| crystal | space group | case | functional | Mn–O interatomic distance (3 closest O neighbours) [angstrom] | Mn–O bond-stretching stiffness for each of the 3 O atoms closest to Mn [eV/Å²] | manganese–oxygen separation for the 4th to 6th closest neighbouring oxygen atoms [angstrom] | radial spring constant between manganese and the 4th to 6th closest oxygen atoms [eV/Å²] |
|---|---|---|---|---|---|---|---|
| alpha-Ga2O3 | R-3c | Mn on Ga's site, charge +1, 3 unpaired electrons | r²SCAN | 1.89 | 7.5 | 1.96 | 4.7 |